Simulation summary

face-centered cubic Au(111)/cubic ZnS(110), coincidence cell 2 by r2SCAN+rVV10 => shortest distance across the interface 2.46 Å, potential step due to the interface dipole 0.105 eV